HSE03 run on GaAl₃In₄Se₁₂ (R3, No. 146), neutral vacant In site (site 1 of 4), 40 atoms/cell (remark: doubtful) finished: net spin magnetization integrated over the cell = 1 μB, largest local spin magnetic moment μ_spin = 0.345 μB
PBE+D3 run on B₄NP₃ (Pmm2, No. 25), neutral B interstitial, 32 atoms/cell (remark: doubtful) finished: net spin magnetization integrated over the cell = 0.981 μB